## CoNi7 (Im-3m)
r2SCAN results
largest local moment: 2.10 μ_B
net magnetization: 0.87 T
absolute value of the spin polarization at E_F: 68 %
ferromagnetic stabilization energy relative to the lowest competing magnetic order: 57 meV per magnetic atom

## Pt3CTe (P2_1/c)
r2SCAN+rVV10 results
average volume per atom: 17.9 A^3/atom

## Nb2Co3As6 (C2/m)
r2SCAN+rVV10 results
largest local moment: 1.37 μ_B
net magnetization: 0.00 T
absolute value of the spin polarization at E_F: 0.00 %
ferromagnetic stabilization energy relative to the lowest competing magnetic order: -14.9 meV per magnetic atom

## Ba2CuO3 (Immm)
a test of r2SCAN+U's magnetic order (no splitting calculated) results
remark: not an altermagnet
HSE06 mean altermagnetic band splitting: 0.000 eV

## TiNbVIn (F-43m)
r2SCAN results
B_0: 124 GPa

## lithium metaborate (LiBO2) (Pca2_1)
r2SCAN results
volumetric mass density: 2.89 g/cm3
energy above the lowest-energy combination of other phases: -25 meV/atom
cohesive energy: 5.92 eV/atom
experimental value: LiBO2 (phase not stated): density 2.18 g/cm³ (298 K, monoclinic)

## GeNbO4 (R-3m)
r2SCAN results
remark: the magnetic order is undecided
magnetic moment per atom: 0.00 Bohr magnetons per atom

## Mg7VO8 (Pmmm)
r2SCAN+U results
volumetric mass density: 3.85 g/cm3
energy above the lowest-energy combination of other phases: 3 meV/atom

## NaMoRe2O6 (P-1)
r2SCAN results
formation energy per atom: -1.78 eV/atom

## SmAgUO5 (Cc)
r2SCAN results
formation energy per atom: -2.86 eV/atom

## Co2Pd3Be4 (I4/mmm)
r2SCAN results
calculated energy band gap: 0.00 eV

## Fe8Ti3O16 (P2/m)
r2SCAN+U results
remark: the magnetic order is undecided
magnetic moment per atom: 0.74 Bohr magnetons per atom